{"formula": "N_O defect in amorphous InGaZnO4", "case": "charge +1, as N bonded to an O, with O bonded to Ga at 2.04 Å, In at 2.24 Å, and N bonded to Ga at 1.93 Å, Zn at 1.99 Å, In at 2.29 Å", "xc": "DFT (r2SCAN)", "remark": "a learned potential made the glass", "O-N bond length [Å]": 1.525, "highest harmonic wavenumber of the defect's atoms, with the host held [cm-1]": 769, "Bader charge of that O [e]": -0.91, "Bader charge of that N [e]": -0.90}